DFT-PBE gives HgGa2Te4 (I-4) (on the lattice of HgIn2Te4) a hole eff. mass (directional harmonic avg.) of 0.173 mₑ. DFT-PBE gives trigonal GaBPSb (P3m1) a hole eff. mass (directional harmonic avg.) of 0.240 mₑ. In experiments on unstrained B (β-rhombohedral, R-3m), the hole mass is 1.8 m_e. DFT-PBEsol gives alpha-rhombohedral elemental boron (biaxial ε∥ = -1%, (0001) plane) a hole eff. mass (directional harmonic avg.) of 0.267 mₑ, an E_strained − E_unstrained of 3.364 meV per atom and a mean in-plane stress σ∥ (positive = tensile) of -6.110 GPa. GLLB-SC predicts that trigonal ScCuS2 (P3m1) (uniaxial [0001] strain of +1.6%, laterally clamped) has a hole eff. mass (directional harmonic avg.) of 0.546 mₑ. DFT-PBE predicts that GaB2N2P (P3m1) has a hole eff. mass (directional harmonic avg.) of 0.376 mₑ. DFT-PBEsol predicts that CuAu-ordered GaAlN2 (biaxial ε∥ = +0.8%, (001) plane) has a hole eff. mass (directional harmonic avg.) of 0.512 mₑ, a Voigt–Reuss–Hill shear modulus of 111.0 GPa, a Young's modulus (Voigt–Reuss–Hill average) of 278.5 GPa, a second-order elastic constant C11 of 373.4 GPa and a second-order elastic constant C12 of 49.88 GPa. DFT-PBE predicts that minrecordite (CaZnC2O6) has a hole eff. mass (directional harmonic avg.) of 2.344 mₑ. MS2 gives NaCl-type strontium monoselenide a hole eff. mass (directional harmonic avg.) of 0.484 mₑ. revPBE gives cubic aluminium arsenide (pressurized to 2 GPa) a hole eff. mass (directional harmonic avg.) of 0.251 mₑ. DFT (LDA) gives rhombohedral RbO3Cl (R3m) a hole eff. mass (directional harmonic avg.) of 2.978 mₑ. In the lab, unstrained InP (F-43m) shows a hole mass of 0.64 m_e (weighted average). DFT-PBEsol gives zinc-blende indium monophosphide (F-43m) (biaxial ε∥ = -1.5%, (001) plane) a hole eff. mass (directional harmonic avg.) of 0.115 mₑ, an E_strained − E_unstrained of 3.289 meV per atom and a mean in-plane stress σ∥ (positive = tensile) of -1.392 GPa. DFT (r2SCAN) gives cubic Li8Te3O (Pm-3m) a hole eff. mass (directional harmonic avg.) of 0.654 mₑ. DFT-PBEsol predicts that cubic MgZn3Se4 (P-43m) has a hole eff. mass (directional harmonic avg.) of 0.274 mₑ, a Voigt–Reuss–Hill shear modulus of 23.90 GPa, a Young's modulus (Voigt–Reuss–Hill average) of 63.37 GPa, a largest normal-mode wavenumber at the simulation cell's Brillouin-zone center of 298.4 cm^-1, an excess enthalpy over a mechanical mixture of F-43m ZnSe and F-43m MgSe of 12.54 meV per atom and a Poisson's ratio (Hill) of 0.326. PW91 gives ScGaAlN3 (P3m1) (on the lattice of ScInAlN3) a hole eff. mass (directional harmonic avg.) of 0.667 mₑ. mBJ predicts that rhombohedral NaNCO (R3m) (biaxial ε∥ = -0.75%, (0001) plane) has a hole eff. mass (directional harmonic avg.) of 3.081 mₑ. DFT-PBEsol gives rhombohedral PbGeSeTe (R3m) a hole eff. mass (directional harmonic avg.) of 0.113 mₑ, a Voigt–Reuss–Hill shear modulus of 27.81 GPa, a Young's modulus (Voigt–Reuss–Hill average) of 68.94 GPa, a second-order elastic constant C11 of 90.25 GPa and a second-order elastic constant C12 of 22.00 GPa. GLLB-SC predicts that rhombohedral CdZnTe2 (R3m) has a hole eff. mass (directional harmonic avg.) of 0.209 mₑ. DFT (LDA) predicts that rock-salt sodium iodide has a hole eff. mass (directional harmonic avg.) of 0.674 mₑ. DFT-PBEsol predicts that Al2PSb (P-4m2) (at 1 GPa) has a hole eff. mass (directional harmonic avg.) of 0.239 mₑ. DFT-PBEsol predicts that Cd2SSe (P-4m2) (-2.4% biaxial strain in the (001) plane) has a hole eff. mass (directional harmonic avg.) of 0.178 mₑ, a Voigt–Reuss–Hill shear modulus of 15.38 GPa, a Young's modulus (Voigt–Reuss–Hill average) of 42.51 GPa, a second-order elastic constant C11 of 85.26 GPa and a second-order elastic constant C12 of 37.26 GPa. DFT (r2SCAN) gives trigonal lead niobate (PbNb2O6) (P-31m) a hole eff. mass (directional harmonic avg.) of 0.648 mₑ. r2SCAN+D3(BJ) gives 2H-SnS2 (P-3m1) (-3% biaxial strain in the (0001) plane) a hole eff. mass (directional harmonic avg.) of 0.555 mₑ, an E_strained − E_unstrained of 23.15 meV per atom and a mean in-plane stress σ∥ (positive = tensile) of -5.655 GPa. GLLB-SC gives CaF2 (Fm-3m) a hole eff. mass (directional harmonic avg.) of 2.504 mₑ. SCAN gives soda niter (NaNO3) (pressurized to 2.5 GPa) (remark: doubtful) a hole eff. mass (directional harmonic avg.) of 6.491 mₑ.